First-principles data

At the r2SCAN level, a (100)-oriented AlGaAg2S4 surface in I-4, no. 82 shows a surface energy of 0.80 J/m2.
At the r2SCAN level, the (013) surface of Ba2Ga3Sn in Pmm2 shows a surface energy of 0.70 J/m2.
At the r2SCAN level, a (0001)-oriented Y5Si3H surface in P63/mcm, no. 193 shows a surface energy of 1.15 J/m2.
According to r2SCAN, the (20-21) surface of BaMn2As2 in P-3m1 has a surface energy of 0.63 J/m2.
At the r2SCAN level, a (211)-oriented Pd4PrSb2 surface in P42/mnm, no. 136 shows a surface energy of 1.03 J/m2.
At the r²SCAN+rVV10 level, a (-112)-oriented ordered GeSe0.25S0.75 surface in P-1, no. 2 shows a surface energy of 0.34 J/m2.
At the r2SCAN level, a (001)-oriented SnInCuS4 surface in Imma, no. 74 shows a surface energy of 0.40 J/m2.
According to r²SCAN+rVV10, a (101)-oriented BiHgNa3 surface in P21/m, no. 11 has a surface energy of 0.38 J/m2.
According to r2SCAN, a (010)-oriented Ni3Pr2Ge5 surface in Ibam, no. 72 (spin-restricted) has a surface energy of 1.05 J/m2.
According to r2SCAN, a (21-31)-oriented ordered In1.5Ga0.5O3 surface in R-3, no. 148 (remark: may be polar) has a surface energy of 1.25 J/m2.
According to r2SCAN, a (110)-oriented AlCuSeS surface in Cc, no. 9 has a surface energy of 0.53 J/m2.
According to r2SCAN, a (100)-oriented TiBa2Si2O8 surface in P4bm, no. 100 has a surface energy of 1.11 J/m2.
According to r2SCAN, the (10-13) surface of YAl2Ge2 in P-3m1 has a surface energy of 0.75 J/m2.
At the r2SCAN level, a (0001)-oriented Ac4N3 surface in R-3m, no. 166 shows a surface energy of 0.57 J/m2.
At the r2SCAN level, a (001)-oriented Ge2Te3 surface in C2/m, no. 12 shows a surface energy of 0.03 J/m2.
According to r2SCAN, a (100)-oriented pyrite-type rhodium ditelluride surface has a surface energy of 0.44 J/m2.